Fe2Si3 (space group P-4c2) / r²SCAN / V/N: 11.7 Å³/atom